DFT (r2SCAN) run on SiTe2 in Ibam, #72 finished: computed band gap = 0.66 eV
DFT (r2SCAN) run on CdGeN2 in I-42d finished: computed band gap = 1.23 eV
HSEsol run on Cs2Li2SeS in Pmma, #51 finished: computed band gap = 3.27 eV
hybrid DFT (HSE06) run on Sc2Cr3O12 in Fmm2, #42 finished: computed band gap = 2.89 eV
PBE0 run on CaBiMgO2(AsO4) in Pnma, #62 finished: computed band gap = 5.42 eV
hybrid DFT (HSE06) run on La3InSe6 in P2_12_12, #18 finished: computed band gap = 1.42 eV
r2SCAN+rVV10 run on MgPd2Te6 in R-3, #148 finished: computed band gap = 0.00 eV
QSGW run on InAs finished: computed band gap = 0.54 eV; vs experimental value: band gap = 0.35 eV (298 K)